DFT results

Ba6Zn6HfS14 [I4/mcm] | HSE06 | computed band gap: 3.01 eV
Bi2CuMnO6 [C2/m] | r2SCAN+U | Curie Weiss temperature: 4.5 K
K2AgAuS2 [C2/m] | r2SCAN+rVV10 shifted to the HSE06 gap | onset of direct absorption at 1 per μm: 3.60 eV | computed onset above band gap: 0.54 eV | onset of direct absorption at 10 per μm: 3.79 eV | direct absorption at 589 nm: 0.00 per μm | efficiency of an ideal solar cell 0.5 μm thick by direct absorption: 0.8 %
CsTcF5 [Pmc2_1] | r2SCAN | mean Bader basin volume (Cs): 36.1 Å³ | mean Bader basin volume (Tc): 10.6 Å³ | mean Bader basin volume (F): 16.1 Å³
Sc10Ge3Si3 [P-62m] | r2SCAN | interband ε2 (3 eV): 13 | interband ε2 (5 eV): 9.2
HfNiAs [P-6m2] | r2SCAN | volume: 15.6 Å³ per atom
La2N [R-3m] | r2SCAN+rVV10 | absorption of a small sphere in water (400 to 700 nm): 30 μm²/μm³ | absorption of a small sphere in water (700 to 1350 nm): 7.3 μm²/μm³
RuSi [P2_1/c] | r2SCAN | unscreened plasma energy of free electrons: 3.24 eV | least unscreened plasma energy over polarisations: 2.28 eV | sunlight absorbed by an opaque piece: 52 % | daylight through a 10 nm film: 25 % | mean interband ε2 from 800 to 2500 nm: 20
Hf2NiSn [P21/m] | r2SCAN | resistivity times mean free path along worst axis: 27.8 ×10⁻¹⁶ Ω m²
VPt12In3 [P4/mmm] | r2SCAN + spin-orbit coupling | orbital moments (spins along c, V): 0.072 μB | orbital moments (spins along a, V): 0.056 μB
PuAuAs2 [P4/nmm] | r2SCAN | states at the Fermi level: 0.30 per eV per atom
Na2LiZnBr5 [Cmc2_1] | r2SCAN+rVV10 shifted to the HSE06 gap | refractive index at long wavelengths: 1.80 | electronic permittivity: 3.25 | refractive index at 589 nm: 1.84 | birefringence at long wavelengths: 0.021 | birefringence at 589 nm: 0.023 | Abbe number: 33